Calculations on the loosely packed step along the [112̄] direction on the (111) facet of copper [Fm3̄m, No. 225] (non-reconstructed, one atomic layer in height) with LDA on rescaled PBEsol geometries (remark: the same calculation in r2SCAN+rVV10 missed its lab check) yield an E_step/E_step(B) (energies per length, close-packed B step with a triangular microfacet) of 1.17 and an isolated-step energy per unit length (extrapolated from terrace widths of 5.0 to 12.6 Å) of 149.6 meV/Å.